Calculated properties

SiCl2I2 surface species on a Mo5Si3(110) slab with silicon termination by r2SCAN+rVV10//rev-vdW-DF2 (remark: the same calculation in rev-vdW-DF2 missed its lab check on binding energies) => harmonic free energy of adsorption at 10 Pa and 200 °C 0.56 eV, harmonic free energy of adsorption at 10 Pa and 300 °C 0.82 eV, harmonic free energy of adsorption at 10 Pa and 400 °C 1.08 eV
CH3CH(CH3)CH3 adsorbed on Al/Cu-terminated θ-CuAl2(101) by optB88-vdW//rev-vdW-DF2 (remark: the same calculation in rev-vdW-DF2 missed its lab check on binding energies) => harmonic free energy of adsorption at 10 Pa and 200 °C 0.66 eV, harmonic free energy of adsorption at 10 Pa and 300 °C 0.87 eV, harmonic free energy of adsorption at 10 Pa and 400 °C 1.08 eV
NHNH adsorbed on the Ir (100) facet by RPBE//rev-vdW-DF2 (remark: the same calculation in rev-vdW-DF2 missed its lab check on binding energies) => harmonic free energy of adsorption at 10 Pa and 200 °C -0.87 eV, harmonic free energy of adsorption at 10 Pa and 300 °C -0.59 eV, harmonic free energy of adsorption at 10 Pa and 400 °C -0.32 eV
adsorbed MoBr3 on silicon-terminated MoSi2(10-11) (hexagonal polymorph) by rev-vdW-DF2 (remark: this method missed its lab check on binding energies; the surface itself rearranges; some starts fell apart, so it may be short-lived) => harmonic free energy of adsorption at 10 Pa and 200 °C -2.57 eV, harmonic free energy of adsorption at 10 Pa and 300 °C -2.26 eV, harmonic free energy of adsorption at 10 Pa and 400 °C -1.97 eV
[CH3][N]1[SiH]2[N]([CH3])[C]12[CH3] adsorbed on Ni(111) by r2SCAN+rVV10//rev-vdW-DF2 (remark: the same calculation in rev-vdW-DF2 missed its lab check on binding energies; some starts fell apart, so it may be short-lived) => harmonic free energy of adsorption at 10 Pa and 200 °C -2.52 eV, harmonic free energy of adsorption at 10 Pa and 300 °C -2.24 eV, harmonic free energy of adsorption at 10 Pa and 400 °C -1.97 eV
Ni(Me-amd)2 adsorbed on Al-terminated Ni2Al3(10-11), Me-amd: N,N'-dimethylacetamidinate by optB88-vdW//rev-vdW-DF2 (remark: the same calculation in rev-vdW-DF2 missed its lab check on binding energies; some starts fell apart, so it may be short-lived) => harmonic free energy of adsorption at 10 Pa and 200 °C -3.80 eV, harmonic free energy of adsorption at 10 Pa and 300 °C -3.44 eV, harmonic free energy of adsorption at 10 Pa and 400 °C -3.08 eV
CpH adsorbed on Al/Cu-terminated η2-CuAl(001) (axes b < c < a) by RPBE//rev-vdW-DF2 (remark: the same calculation in rev-vdW-DF2 missed its lab check on binding energies) => harmonic free energy of adsorption at 10 Pa and 200 °C 0.74 eV, harmonic free energy of adsorption at 10 Pa and 300 °C 1.03 eV, harmonic free energy of adsorption at 10 Pa and 400 °C 1.30 eV
CH3NCH2 adsorbed on the ZrAl3(110) surface, D0₂₃ structure, Al-terminated by rev-vdW-DF2 (remark: this method missed its lab check on binding energies) => harmonic free energy of adsorption at 10 Pa and 200 °C -0.22 eV, harmonic free energy of adsorption at 10 Pa and 300 °C 0.06 eV, harmonic free energy of adsorption at 10 Pa and 400 °C 0.33 eV